First-principles data

When F_i in a-In-Ga-Zn-O (In:Ga:Zn = 5:1:6) (site where it relaxes to a fluoride ion in the -1 charge state, F coordinated to Zn (2.02 Å) and In (2.05 Å), Fermi level at the CBM, relative to ½F2) is calculated with HSE06 (remark: a learned potential made the glass; not checked against measurements; one site in one model), the formation energy (charge -1) is -2.94 eV.